First-principles data

r2SCAN+rVV10 run on freestanding (100)-oriented antipolar Pbca HfO₂ thin film with a thickness of 2 cation layers, indexing cell: 10.0 × 5.2 × 5.0 Å, adsorbates: none (remark: this method missed its lab check) finished: surface relaxation of the metal-layer spacing d_1,2 compared with the bulk crystal (first layer outermost, mean of both surfaces) = -7.3 %
r2SCAN+rVV10 run on vacuum-separated Hf₀.₅Zr₀.₅O₂ (110) slab containing 6 cation planes and constructed from the tetragonal structure (space group P42/nmc), orientation referred to a 3.6 Å × 3.6 Å × 5.2 Å cell, cation planes alternately Hf and Zr, 1 surface O per 26 Å² on each face replaced with 2 F apiece (remark: not checked against measurements; it may have no barrier to the lower form; only metastable) finished: Δd_1,2/d_bulk (cation layers counted from the higher-vacuum-level face) = 2.6 %, Δd_2,3/d_bulk (cation layers counted from the higher-vacuum-level face) = -0.2 %, Δd_3,4/d_bulk (cation layers counted from the higher-vacuum-level face) = 0.6 %, Δd_4,5/d_bulk (cation layers counted from the higher-vacuum-level face) = -0.4 %, Δd_5,6/d_bulk (cation layers counted from the higher-vacuum-level face) = 2.7 %